Calculated properties

K2NaFeCl6 in Fm-3m
functional: r²SCAN+U+rVV10
nearest neighbours (Fe–Cl): 2.38 Å
nearest neighbours (Na–Cl): 2.64 Å
nearest neighbours (K–Cl): 3.55 Å

Ce3CmV4O16 in C222
functional: r²SCAN+U
formation energy: -3.2 eV/atom

Al2NbZr in P4/mmm
functional: DFT-r2SCAN
width of hyperbolic range: 0.00 eV
mean interband ε2 from 800 to 2500 nm: 32

BeCl2H6N2 in P2_1/c
functional: r²SCAN+rVV10
distance to the next valence band: 0.00 eV

Cu2SrY in P4/mmm
functional: DFT-r2SCAN
resistivity times mean free path along worst axis: 14.4 ×10⁻¹⁶ Ω m²

AlHf2Mn2 in P4/mbm
functional: DFT-r2SCAN
net magnetic moment: 1.0 μB/atom

Fr3CoBr5 in I4/mcm
functional: r²SCAN+U+rVV10 shifted to the HSE06 gap
onset of direct absorption at 1 per μm: 4.14 eV
calculated onset above band gap: 0.08 eV
onset of direct absorption at 10 per μm: 5.11 eV
direct absorption at 589 nm: 0.00 per μm
efficiency of an ideal solar cell 0.5 μm thick by direct absorption: 0.0 %

MgMn6Sn6 in P6/mmm
functional: DFT-r2SCAN
formation energy: -0.1 eV/atom

Al3BaGe2 in C2/m
functional: DFT-r2SCAN
plasma frequency: 2.06 eV
rms Fermi velocity: 4.74 ×10⁵ m/s
resistivity times mean free path: 61.1 ×10⁻¹⁶ Ω m²
lowest plasma frequency: 1.25 eV
highest plasma frequency: 2.90 eV
resistivity times mean free path along best axis: 35.1 ×10⁻¹⁶ Ω m²

Al2Fe3Ge in P6_3/mmc
functional: DFT-r2SCAN
permittivity at 633 nm (ε1): 11
permittivity at 633 nm (ε2): 21

InRh3V2 in P4/mmm
functional: DFT-r2SCAN
unscreened plasma energy of free electrons: 3.82 eV
least unscreened plasma energy over polarisations: 3.04 eV
lowest plasmon: 11.61 eV
sunlight absorbed by an opaque piece: 37 %
daylight through a 10 nm film: 15 %
width of hyperbolic range: 0.00 eV

HfNi7 in Fm-3m
functional: DFT-r2SCAN
net magnetic moment: 0.4 μB/atom